- LaPdBi (space group No. 216): PBEsol with spin-orbit coupling PBEsol bandgap including spin-orbit coupling 0.13 eV